First-principles data

According to DFT (r2SCAN), the (0001) surface of Al3Ti8N7 (space group R-3m) has a surface formation energy of 2.45 J m⁻².